Calculated properties

Y:HfO2 (polar Pca2_1, 12.5% cation substitution, dopants clustered on adjacent sites, compensating vacancies on 3.12% of O sites), 0 GPa, relaxed Hf28Y4O62 supercell, single domain, 1-axis on the long axis, 3-axis on the polarization vector as defined from cubic fluorite by HSE06 hybrid DFT (remark: not checked against measurements) → piezoelectric modulus d31 2.0 pm/V, piezoelectric modulus d32 -3.7 pm/V, piezoelectric modulus d15 3.1 pm/V, piezoelectric modulus d24 10.3 pm/V
one Sc atom on free-standing pristine monolayer GaS, at the transition state for passing through by r²SCAN+rVV10 (remark: the highest hop lies on one face, not in the crossing) → d⊥ from the sheet mid-plane 4.03 Å, Bader charge of Sc 1.01 e, site-projected moment of Sc (Hirshfeld scheme) 1.54 Bohr magnetons, M_tot 3 Bohr magnetons, distance of closest approach between Sc and S atoms 2.52 Å, distance of closest approach between Sc and Ga atoms 2.97 Å
Mo(CH2CHCHCH2)* → Mo* + CH2CHCHCH2* on the Mo(110) surface by r²SCAN+rVV10//rev-vdW-DF2 (remark: this method puts whole depositions too far uphill) → ΔE of reaction with adsorbates at infinite separation 0.04 eV
monoclinic ZrO2 in P21/c, Ti on Zr's site, charge +2, spin 1, about C1 symmetry, nucleus: Zr with 7 O at 2.02 to 2.33 Å, 2.33 Å from the atom with the most spin by r²SCAN on HSE06 geometries (remark: hardly checked against measurements for such a metal; a lower, rearranged state exists; the isotropic part is numerically unsure by about 3 MHz; the isotropic part lacks core polarization; in a test radical the isotropic part was over 25% off the all-electron value) → a_iso(⁹¹Zr) 8.10 MHz
pristine rhodium (111) substrate, surface Rh atom (bonded to 9 Rh, and to In of the adsorbate; level with the adsorbate-free surface's top heavy atom; one of 3 alike) beside the adsorbed product of the step InMe3 → InMe2* + Me*, surface concentration Γ = 1.01 nm⁻² by r²SCAN ΔSCF on r²SCAN+rVV10 geometries (remark: its lab check passed, but had no case like this; the product may have lower forms) → Rh 3d5/2 core-level binding energy (CLBE, Fermi-level reference, aligned to one measured peak) 306.80 eV, EB(Rh 3d5/2) − EB(substrate Rh 3d5/2) -0.42 eV, Rh 3d5/2 initial-state shift vs. the substrate line -0.51 eV, core-hole screening contribution to the Rh 3d5/2 BE shift relative to the substrate signal 0.09 eV
hydrogen interstitial (H_i) in amorphous In-Zn oxide with In:Zn = 1:2 by HISS (remark: a learned potential made the glass; not checked against measurements; only 5 of 28 sites gave a value; in r2SCAN it would probably ionise first at some sites; a larger cell would probably lower r2SCAN's barrier at most sites) → standard deviation over sites of the lowest single-hop barrier, charge -1, from H on metal to a hydroxyl 0.14 eV
cubic titanium carbide TiC in Fm-3m, #225, substitutional nickel impurity at the titanium site by r2SCAN meta-GGA (remark: not checked against measurements) → E_sol(Ni), μ_Ni = E_bulk(Ni), μ_Ti = E_bulk(Ti) 4.93 eV
wz-GaN with a cation-site Sb concentration of 4.17%, zero stress, one Ga46Sb2N48 special quasirandom structure (SQS) by r²SCAN+rVV10 (remark: the same calculation in HSE06 missed its lab check) → computed E_gap (counting any defect levels) 0.97 eV
the product complex of the gas-phase ligand exchange MoCl5 + AlH3 → MoHCl4 + AlH2Cl, doublet by ωB97M-V//ωB97X-D3(BJ) (ωB97X-V for some structures) (remark: not checked against measurements) → relative enthalpy at 298 K (vs. separated reactants) -270.3 kJ mol⁻¹
2,2,6,6-tetramethyl-3,5-heptanedione (enol) adsorbed on amorphous Si3N4 with 4.3 NH2 and 4.3 NH per nm², coverage 0.43 × 10¹⁴ cm⁻², molecular state by rev-vdW-DF2//r²SCAN+rVV10 (remark: not checked against measurements; one small patch, and a learned potential made the glass; the surface is metastable, as it has a lower form; at best metastable, as a reacted form is lower in r2SCAN+rVV10) → adsorption energy E_ads (negative = exothermic) -0.74 eV
α-Al2O3(0001), hydroxylated, 15.3 bridging OH groups/nm², reaction O-H* + TaCl5 → O-TaCl4* + HCl (first ligand exchange), surface supercell of 1.37 nm² by transition-state theory on RPBE//r²SCAN+rVV10 (remark: r2SCAN+rVV10 missed its lab check on barriers; a lower path may exist) → log10 k (s⁻¹) for barrier crossing starting from an intermediate, 100 °C 6.3, log10 k (s⁻¹) for barrier crossing starting from an intermediate, 200 °C 7.8, log10 k (s⁻¹) for barrier crossing starting from an intermediate, 300 °C 8.7
CH2C(C)CCCH adsorbed on Ru(10-15) by rev-vdW-DF2 → shortest C–Ru bond length between adsorbate and surface 2.02 Å, maximum C–C bond distance in the adsorbate 1.47 Å, C–H bond length in the adsorbate 1.10 Å